Relaxed structures from a DFT study of Sn on C's site next to a vacancy of C in C (Fd-3m)

They can include metastable forms and reference structures, such as a clean host or a free molecule. Learned potentials proposed many of the starting structures, and made any amorphous part.

A periodic cell (C214Sn, charge -1, net moment 1 μB), relaxed in HSE06:
215
Lattice="0 0 10.6793 0 -10.6793 0 10.6793 0 0" pbc="T T T"
C 4.091 -6.76 0.299
C 0.44 -10.243 0.445
C 4.006 -10.233 0.441
C 7.566 -10.235 0.442
C 2.216 -8.467 0.442
C 5.79 -8.46 0.436
C 9.322 -8.477 0.441
C 0.395 -6.732 0.426
C 7.563 -6.675 0.441
C 5.797 -4.886 0.442
C 9.345 -4.9 0.449
C 4.062 -3.065 0.426
C 7.574 -3.11 0.445
C 2.23 -1.336 0.449
C 5.807 -1.313 0.441
C 9.345 -1.335 0.449
C 0.454 -3.124 0.469
Sn 2.67 -5.34 0.889
C 10.212 -9.366 1.337
C 3.109 -9.344 1.329
C 6.674 -9.344 1.329
C 4.886 -7.555 1.309
C 8.445 -7.569 1.333
C 6.674 -5.779 1.329
C 10.221 -5.793 1.336
C 8.456 -4.004 1.337
C 3.123 -2.212 1.336
C 6.696 -2.202 1.337
C 10.228 -2.219 1.342
C 1.334 -0.446 1.337
C 4.899 -0.436 1.333
C 8.453 -0.444 1.336
C 1.277 -7.615 1.352
C 4.945 -3.947 1.352
C 1.249 -3.919 1.479
C 2.221 -10.234 2.225
C 5.781 -10.225 2.222
C 9.332 -10.241 2.226
C 0.407 -8.49 2.225
C 7.555 -8.451 2.222
C 3.988 -8.439 2.209
C 5.769 -6.657 2.209
C 9.334 -6.679 2.227
C 7.564 -4.891 2.225
C 5.82 -3.077 2.225
C 9.338 -3.112 2.234
C 0.442 -1.328 2.234
C 4.009 -1.324 2.227
C 7.571 -1.323 2.226
C 2.081 -6.762 2.295
C 0.402 -4.887 2.274
C 4.092 -4.751 2.295
C 2.218 -3.072 2.274
C 1.323 -9.353 3.118
C 4.886 -9.33 3.105
C 8.445 -9.344 3.114
C 3.083 -7.557 3.103
C 6.661 -7.555 3.105
C 10.216 -7.573 3.121
C 4.887 -5.753 3.103
C 8.446 -5.784 3.118
C 6.683 -3.993 3.118
C 10.203 -4.004 3.146
C 1.334 -2.194 3.146
C 4.903 -2.207 3.121
C 8.453 -2.219 3.12
C 3.114 -0.437 3.118
C 6.674 -0.435 3.114
C 10.228 -0.444 3.12
C 1.283 -5.804 3.156
C 3.134 -3.953 3.156
C 0.439 -10.237 4.01
C 4.002 -10.225 4.001
C 7.56 -10.23 4.004
C 2.218 -8.461 4.01
C 9.332 -8.457 4.006
C 5.775 -8.445 3.995
C 0.411 -6.677 4.036
C 3.988 -6.658 3.984
C 7.555 -6.672 4.001
C 2.221 -4.891 4.011
C 5.792 -4.887 4.01
C 9.326 -4.894 4.023
C 0.44 -3.109 4.019
C 4.007 -3.081 4.036
C 7.567 -3.109 4.01
C 2.224 -1.317 4.023
C 5.787 -1.323 4.006
C 9.344 -1.334 4.01
C 3.108 -9.345 4.894
C 6.669 -9.339 4.889
C 10.228 -9.346 4.895
C 1.324 -7.568 4.901
C 4.885 -7.554 4.879
C 8.445 -7.565 4.893
C 3.11 -5.78 4.89
C 6.675 -5.778 4.894
C 10.214 -5.788 4.914
C 1.333 -4.003 4.902
C 4.899 -3.994 4.901
C 8.45 -4.003 4.904
C 3.118 -2.205 4.913
C 6.677 -2.219 4.895
C 10.233 -2.223 4.905
C 1.333 -0.441 4.904
C 4.895 -0.435 4.893
C 8.453 -0.443 4.896
C 2.223 -10.236 5.785
C 5.784 -10.229 5.78
C 9.343 -10.237 5.786
C 0.439 -8.461 5.785
C 4.001 -8.45 5.774
C 7.559 -8.454 5.78
C 2.221 -6.675 5.782
C 5.781 -6.671 5.774
C 9.333 -6.677 5.79
C 0.442 -4.896 5.792
C 4.006 -4.891 5.782
C 7.566 -4.893 5.785
C 2.227 -3.112 5.792
C 5.791 -3.109 5.785
C 9.347 -3.115 5.793
C 0.445 -1.337 5.793
C 4.007 -1.323 5.79
C 7.567 -1.333 5.786
C 1.332 -9.356 6.668
C 4.894 -9.342 6.665
C 8.452 -9.346 6.672
C 3.113 -7.568 6.666
C 6.672 -7.564 6.665
C 10.228 -7.57 6.672
C 1.334 -5.788 6.675
C 4.898 -5.783 6.666
C 8.452 -5.786 6.673
C 3.118 -4.004 6.675
C 6.686 -4.002 6.668
C 10.238 -4.008 6.683
C 1.338 -2.229 6.683
C 4.9 -2.218 6.672
C 8.46 -2.225 6.678
C 3.117 -0.443 6.673
C 6.676 -0.442 6.672
C 10.235 -0.45 6.678
C 2.222 -8.475 7.544
C 5.805 -4.891 7.544
C 0.445 -10.244 7.565
C 4.007 -10.239 7.553
C 7.566 -10.236 7.562
C 5.786 -8.456 7.552
C 9.342 -8.461 7.562
C 0.441 -6.685 7.557
C 4.006 -6.676 7.556
C 7.569 -6.677 7.553
C 2.23 -4.899 7.567
C 9.344 -4.901 7.563
C 0.455 -3.125 7.579
C 4.015 -3.111 7.557
C 7.574 -3.114 7.565
C 2.231 -1.334 7.563
C 5.791 -1.333 7.562
C 9.35 -1.34 7.569
C 3.116 -9.363 8.434
C 6.675 -9.345 8.447
C 1.333 -7.598 8.422
C 4.9 -7.57 8.438
C 8.451 -7.57 8.447
C 3.118 -5.788 8.447
C 6.693 -5.786 8.434
C 10.227 -5.792 8.448
C 4.929 -4.003 8.422
C 3.122 -2.218 8.448
C 4.9 -0.442 8.447
C 10.232 -9.357 8.451
C 1.352 -4.021 8.474
C 8.464 -4.007 8.456
C 6.687 -2.222 8.451
C 10.244 -2.234 8.462
C 1.338 -0.454 8.456
C 8.459 -0.449 8.453
C 2.225 -10.243 9.34
C 5.791 -10.235 9.338
C 9.345 -10.244 9.343
C 0.437 -8.472 9.337
C 4.006 -8.485 9.312
C 7.566 -8.461 9.338
C 2.206 -6.726 9.302
C 5.815 -6.676 9.312
C 9.336 -6.686 9.34
C 4.057 -4.875 9.301
C 7.573 -4.895 9.34
C 5.803 -3.107 9.337
C 4.016 -1.326 9.34
C 7.574 -1.336 9.343
C 0.452 -4.926 9.354
C 2.257 -3.122 9.354
C 9.358 -3.124 9.352
C 0.454 -1.349 9.352
C 1.33 -9.355 10.23
C 4.898 -9.351 10.223
C 8.448 -9.356 10.231
C 3.122 -7.607 10.184
C 6.681 -7.567 10.223
C 10.199 -7.602 10.232
C 1.247 -5.928 10.162
C 4.938 -5.792 10.183
C 8.455 -5.788 10.232
C 6.685 -4 10.23
C 10.25 -4.022 10.248
C 3.259 -3.917 10.162
C 1.352 -2.24 10.248
C 4.932 -2.189 10.232
C 8.464 -2.228 10.236
C 10.237 -0.455 10.236
C 3.119 -0.445 10.232
C 6.686 -0.438 10.231

A periodic cell (C214Sn, charge -2), relaxed in HSE06:
215
Lattice="0 0 10.6793 0 -10.6793 0 10.6793 0 0" pbc="T T T"
C 0.442 -10.241 0.433
C 4.007 -10.243 0.442
C 7.571 -10.246 0.442
C 2.205 -8.499 0.389
C 5.818 -8.49 0.445
C 9.337 -8.458 0.433
C 4.085 -6.822 0.363
C 0.4 -6.694 0.389
C 7.563 -6.678 0.443
C 9.335 -4.892 0.442
C 2.078 -4.814 0.363
C 0.409 -3.081 0.445
C 7.554 -3.119 0.447
C 2.221 -1.336 0.443
C 5.781 -1.345 0.447
C 9.332 -1.329 0.442
C 5.765 -4.912 0.461
C 3.987 -3.135 0.461
C 1.254 -7.645 1.187
C 3.119 -9.353 1.33
C 6.696 -9.367 1.331
C 10.228 -9.351 1.328
C 4.94 -7.619 1.314
C 8.456 -7.565 1.33
C 6.672 -5.79 1.339
C 10.226 -5.781 1.33
C 1.28 -3.96 1.314
C 8.446 -4.001 1.336
C 3.109 -2.228 1.339
C 6.675 -2.224 1.341
C 10.212 -2.203 1.331
C 4.898 -0.454 1.335
C 1.334 -0.443 1.33
C 8.453 -0.447 1.332
C 4.884 -4.015 1.369
Sn 2.67 -6.23 1.779
C 5.807 -10.256 2.227
C 2.23 -10.231 2.218
C 9.344 -10.235 2.217
C 4.06 -8.499 2.244
C 7.573 -8.458 2.222
C 0.456 -8.444 2.189
C 5.793 -6.679 2.228
C 9.347 -6.669 2.218
C 7.563 -4.894 2.227
C 0.4 -4.84 2.244
C 2.221 -3.106 2.228
C 5.791 -3.109 2.23
C 9.323 -3.093 2.227
C 0.441 -1.326 2.222
C 4.006 -1.336 2.227
C 7.566 -1.333 2.226
C 4.085 -4.814 2.371
C 4.931 -9.378 3.113
C 1.352 -9.324 3.096
C 8.465 -9.341 3.111
C 6.684 -7.567 3.116
C 10.254 -7.547 3.096
C 8.456 -5.781 3.115
C 6.682 -4.001 3.125
C 10.201 -3.969 3.113
C 1.333 -2.216 3.116
C 4.898 -2.218 3.125
C 8.448 -2.213 3.116
C 6.687 -0.451 3.116
C 3.118 -0.443 3.115
C 10.238 -0.435 3.111
C 3.262 -7.645 3.194
C 4.94 -5.765 3.169
C 1.254 -5.637 3.194
C 3.135 -3.96 3.169
C 0.456 -10.219 3.993
C 4.016 -10.241 4.007
C 7.574 -10.233 4.003
C 5.802 -8.461 4.01
C 2.26 -8.444 3.993
C 9.36 -8.444 3.993
C 4.06 -6.694 4.049
C 7.573 -6.673 4.007
C 0.456 -6.64 3.993
C 5.818 -4.895 4.04
C 9.337 -4.883 4.007
C 2.205 -4.84 4.049
C 0.438 -3.097 4.01
C 4.004 -3.081 4.04
C 7.566 -3.109 4.009
C 2.226 -1.326 4.007
C 5.791 -1.333 4.009
C 9.346 -1.325 4.003
C 3.121 -9.351 4.9
C 6.687 -9.346 4.895
C 10.244 -9.334 4.884
C 4.931 -7.564 4.927
C 8.465 -7.561 4.89
C 1.352 -7.547 4.874
C 3.119 -5.781 4.902
C 6.696 -5.782 4.916
C 10.228 -5.779 4.9
C 1.336 -3.969 4.927
C 4.901 -3.998 4.911
C 8.453 -3.999 4.9
C 3.118 -2.203 4.916
C 6.676 -2.224 4.9
C 10.233 -2.213 4.895
C 1.338 -0.435 4.89
C 4.9 -0.447 4.9
C 8.459 -0.44 4.893
C 2.232 -10.235 5.784
C 5.791 -10.236 5.785
C 9.35 -10.228 5.778
C 4.016 -8.458 5.791
C 7.574 -8.454 5.782
C 0.456 -8.444 5.768
C 2.23 -6.669 5.781
C 5.807 -6.678 5.805
C 9.344 -6.667 5.784
C 0.442 -4.883 5.791
C 4.007 -4.892 5.793
C 7.571 -4.893 5.796
C 2.222 -3.093 5.805
C 5.786 -3.113 5.796
C 9.343 -3.109 5.785
C 0.445 -1.325 5.782
C 4.007 -1.329 5.796
C 7.567 -1.333 5.785
C 4.9 -9.351 6.675
C 1.338 -9.341 6.663
C 8.459 -9.344 6.669
C 3.118 -7.565 6.672
C 6.687 -7.567 6.68
C 10.238 -7.561 6.663
C 1.334 -5.781 6.672
C 4.898 -5.786 6.682
C 8.453 -5.783 6.675
C 3.113 -4.001 6.682
C 6.673 -4.005 6.683
C 10.228 -3.999 6.675
C 1.333 -2.213 6.68
C 4.894 -2.227 6.683
C 8.452 -2.223 6.676
C 3.117 -0.447 6.675
C 6.676 -0.447 6.676
C 10.235 -0.44 6.669
C 0.445 -10.233 7.554
C 4.007 -10.246 7.557
C 7.567 -10.236 7.561
C 2.226 -8.458 7.555
C 5.791 -8.46 7.562
C 9.346 -8.454 7.554
C 0.441 -6.673 7.555
C 4.006 -6.678 7.565
C 7.566 -6.676 7.562
C 2.221 -4.894 7.565
C 5.781 -4.898 7.574
C 9.332 -4.893 7.557
C 0.439 -3.109 7.562
C 4.002 -3.119 7.574
C 7.56 -3.115 7.568
C 2.223 -1.333 7.562
C 5.784 -1.34 7.568
C 9.343 -1.333 7.561
C 3.118 -9.367 8.432
C 10.233 -9.346 8.441
C 1.333 -7.567 8.444
C 4.898 -7.576 8.446
C 8.448 -7.567 8.441
C 10.212 -5.782 8.432
C 1.324 -4.001 8.446
C 1.333 -0.451 8.441
C 6.676 -9.351 8.452
C 3.109 -5.79 8.456
C 6.675 -5.792 8.453
C 4.884 -4.015 8.469
C 8.445 -4.005 8.455
C 3.108 -2.224 8.453
C 6.669 -2.231 8.459
C 10.228 -2.224 8.452
C 4.894 -0.455 8.455
C 8.452 -0.447 8.452
C 2.222 -10.256 9.321
C 5.786 -10.247 9.342
C 9.343 -10.236 9.337
C 0.438 -8.461 9.326
C 4.004 -8.49 9.31
C 7.566 -8.46 9.337
C 2.221 -6.679 9.335
C 5.791 -6.681 9.337
C 9.323 -6.678 9.321
C 0.409 -4.895 9.31
C 7.554 -4.898 9.347
C 2.219 -3.109 9.337
C 9.332 -3.113 9.342
C 0.439 -1.333 9.337
C 4.002 -1.345 9.347
C 7.56 -1.34 9.344
C 3.987 -4.912 9.363
C 5.775 -3.125 9.353
C 1.336 -9.378 10.197
C 4.901 -9.362 10.227
C 8.453 -9.351 10.228
C 3.135 -7.619 10.188
C 6.682 -7.576 10.23
C 10.201 -7.564 10.197
C 1.28 -5.765 10.188
C 4.884 -5.819 10.244
C 8.446 -5.786 10.23
C 3.08 -4.015 10.244
C 6.659 -4.015 10.244
C 10.217 -3.998 10.227
C 1.324 -2.218 10.23
C 4.884 -2.241 10.244
C 8.445 -2.227 10.234
C 3.113 -0.454 10.23
C 6.673 -0.455 10.234
C 10.228 -0.447 10.228
